{"compound": "bixbyite In2O3(111) with a bridging hydroxyl coverage of 3.4 OH/nm²", "system": "reaction OH* + NH3 → NH2* + H2O (surface group's replacement), in-plane supercell area 1.78 nm²", "method": "r2SCAN+rVV10", "In-N internuclear distance across the new bond in the optimized product structure [angstrom]": 2.31}